First-principles data

formula  space group  case  theory  remark  result
HfN (hafnium(III) nitride)  No. 225  freestanding 0.23 nm thick membrane with (100) surface orientation, made, 1 monolayer  PBEsol + non-self-consistent spin-orbit coupling on rescaled r2SCAN geometries  functionals differ widely on its moments  N(EF) 0.791 states/(eV atom)
Rh(CH2CHCH2)(CO)2* → Rh(CO)2* + CH2CHCH2* on CH2CHCH2-precovered (2.0 nm⁻²) Al/Rh-terminated RhAl(110)  -  A = 1.01 nm²  rev-vdW-DF2  this method missed its lab check on clean surfaces' barriers; the saddle has no imaginary mode on a rigid slab; the saddle is mainly another motion than the bond's breaking  Ea from the adsorbed reactant 0.69 eV; apparent activation barrier, referenced to the gas-phase reactant -2.13 eV; transition-state energy relative to that on the clean surface, both referenced to the gas phase 0.29 eV
amorphous Ga-Zn-O with Ga:Zn = 5:1  -  Ga atom (bonded to 4 O; 3.97 Å from the defect) at interstitial H (charge -1; as a hydroxyl; nearest metals Ga at 2.5 Å, Zn at 2.6 Å, Ga at 2.7 Å, Zn at 2.8 Å and Ga at 3.0 Å)  r2SCAN meta-GGA  not checked against measurements; a learned potential made the glass; metals trap two of the electrons; without the cell's charged background, about 0.2 eV higher per unit of positive charge; with the core hole its sign may differ  ΔEB(Ga 1s, initial state) with respect to the pristine-film Ga average 0.45 eV; initial-state Ga 1s core-level binding energy shift relative to the same atom in the defect-free structure 0.10 eV
TiSi2 (titanium disilicide)  No. 63  Br hopping between interstitial positions, host Si pushed off its site and replaced by Br in the relaxed initial state  r2SCAN meta-GGA  not checked against measurements; the lowest interstitial has a host atom off its site, which may take a high barrier to reach; the small cell strains the saddle, raising its energy; the barrier for three-dimensional diffusion is at rougher settings; one hop wasn't confirmed by a DFT saddle, so a barrier may be higher; a lower path may have been missed; reaching this path from the most stable site may cost more  migration barrier for 3D diffusion without ZPE correction 2.13 eV; Em (3D diffusion, with ZPE) 2.13 eV